DFT results

1. Sn on Ga's site near the interface of amorphous Al2O3 on amorphous InGa3Zn2O8, 0.7 Å into the amorphous InGa3Zn2O8 from interface 1, at a site bonded to 4 O: HISS (remark: one site in one model; the glass itself may hold the carrier; includes a wider rearrangement of the stack; not converged with the cell's size; the same calculation in HSE06 missed its lab check) transition level above valence band of amorphous InGa3Zn2O8 (+1/-1) 3.49 eV
2. substitutional tin (Sn_Ga) near the interface in an amorphous HfO2-on-InGa3Zn2O8 stack, both layers amorphous, 1.2 Å into the a-InGa3Zn2O8 from interface 1: HSE06 (remark: one site in one model; one charge is only metastable; includes a wider rearrangement of the stack; this method missed its lab check) transition level above valence band of amorphous InGa3Zn2O8 (+1/0) 4.61 eV